First-principles data

Calculations on Pd3Ag intermetallic [Cmmm, orthorhombic] with DFT-r2SCAN yield a plasma energy of 6.17 eV, a r.m.s. Fermi speed of 4.73 ×10⁵ m/s, a ρλ of 7.52 ×10⁻¹⁶ Ω m², a lowest free-carrier plasma energy of 5.83 eV, a maximum plasma frequency of 6.61 eV and a ρ × λ (best axis) of 6.40 ×10⁻¹⁶ Ω m².
Calculations on La8O3N4 [C2/m, monoclinic] with DFT-r2SCAN yield a plasma energy of 3.10 eV, a r.m.s. Fermi speed of 4.29 ×10⁵ m/s, a ρλ of 24.2 ×10⁻¹⁶ Ω m², a lowest free-carrier plasma energy of 2.95 eV, a maximum plasma frequency of 3.27 eV and a ρ × λ (best axis) of 22.2 ×10⁻¹⁶ Ω m².
With DFT-r2SCAN, we obtain for LaPdAu11 intermetallic [C2/m, monoclinic] a plasma energy of 4.17 eV, a r.m.s. Fermi speed of 6.77 ×10⁵ m/s, a ρλ of 20.6 ×10⁻¹⁶ Ω m², a lowest free-carrier plasma energy of 3.33 eV, a maximum plasma frequency of 4.62 eV and a ρ × λ (best axis) of 17.4 ×10⁻¹⁶ Ω m².
Calculations on YMg2Pd9 intermetallic [P4/mmm, tetragonal] with DFT-r2SCAN yield a plasma energy of 4.33 eV, a r.m.s. Fermi speed of 3.50 ×10⁵ m/s, a ρλ of 11.5 ×10⁻¹⁶ Ω m², a lowest free-carrier plasma energy of 4.00 eV, a maximum plasma frequency of 4.48 eV and a ρ × λ (best axis) of 11.0 ×10⁻¹⁶ Ω m².
Calculations on Mg3Pd2Ga4 [C2/m] with DFT-r2SCAN yield a plasma energy of 6.05 eV, a r.m.s. Fermi speed of 9.91 ×10⁵ m/s, a ρλ of 14.0 ×10⁻¹⁶ Ω m², a lowest free-carrier plasma energy of 5.34 eV, a maximum plasma frequency of 6.47 eV and a ρ × λ (best axis) of 12.2 ×10⁻¹⁶ Ω m².
With DFT-r2SCAN, we obtain for Ti10Ge3Sb3 [P-62m, hexagonal] a plasma energy of 2.11 eV, a r.m.s. Fermi speed of 2.09 ×10⁵ m/s, a ρλ of 25.4 ×10⁻¹⁶ Ω m², a lowest free-carrier plasma energy of 1.55 eV, a maximum plasma frequency of 2.93 eV and a ρ × λ (best axis) of 14.3 ×10⁻¹⁶ Ω m².
With DFT-r2SCAN, we obtain for Nb2RhAu intermetallic [P4/mmm, tetragonal] a plasma energy of 6.07 eV, a r.m.s. Fermi speed of 6.12 ×10⁵ m/s, a ρλ of 8.68 ×10⁻¹⁶ Ω m², a lowest free-carrier plasma energy of 5.90 eV, a maximum plasma frequency of 6.15 eV and a ρ × λ (best axis) of 8.44 ×10⁻¹⁶ Ω m².
With DFT-r2SCAN, we obtain for CaIrIn intermetallic [P-62m, hexagonal] a plasma energy of 3.78 eV, a r.m.s. Fermi speed of 5.53 ×10⁵ m/s, a ρλ of 20.3 ×10⁻¹⁶ Ω m², a lowest free-carrier plasma energy of 3.38 eV, a maximum plasma frequency of 3.96 eV and a ρ × λ (best axis) of 19.6 ×10⁻¹⁶ Ω m².
Calculations on Ga [Cmcm, orthorhombic] with DFT-r2SCAN yield a plasma energy of 10.66 eV, a r.m.s. Fermi speed of 16.0 ×10⁵ m/s, a ρλ of 7.23 ×10⁻¹⁶ Ω m², a lowest free-carrier plasma energy of 9.61 eV, a maximum plasma frequency of 12.14 eV and a ρ × λ (best axis) of 5.63 ×10⁻¹⁶ Ω m².
Calculations on TiZn7 intermetallic [R-3m, rhombohedral] with DFT-r2SCAN yield a plasma energy of 4.11 eV, a r.m.s. Fermi speed of 4.77 ×10⁵ m/s, a ρλ of 15.5 ×10⁻¹⁶ Ω m², a lowest free-carrier plasma energy of 3.41 eV, a maximum plasma frequency of 4.42 eV and a ρ × λ (best axis) of 13.6 ×10⁻¹⁶ Ω m².
With DFT-r2SCAN, we obtain for ZrAg2 intermetallic [I4/mmm, tetragonal] a plasma energy of 2.97 eV, a r.m.s. Fermi speed of 4.71 ×10⁵ m/s, a ρλ of 27.0 ×10⁻¹⁶ Ω m², a lowest free-carrier plasma energy of 2.36 eV, a maximum plasma frequency of 3.24 eV and a ρ × λ (best axis) of 22.3 ×10⁻¹⁶ Ω m².
Calculations on Pt3RhTe8 [R-3m] with r2SCAN+rVV10 yield a plasma energy of 2.60 eV, a r.m.s. Fermi speed of 5.02 ×10⁵ m/s, a ρλ of 42.8 ×10⁻¹⁶ Ω m², a lowest free-carrier plasma energy of 2.16 eV, a maximum plasma frequency of 2.80 eV and a ρ × λ (best axis) of 41.5 ×10⁻¹⁶ Ω m².